Calculated properties

c-C(CC)CHCHCCHCH/Ru(10-11); optB88-vdW//rev-vdW-DF2 (remark: the same calculation in rev-vdW-DF2 missed its lab check); formation energy (against CH4(g) and H2(g)) 7.56 eV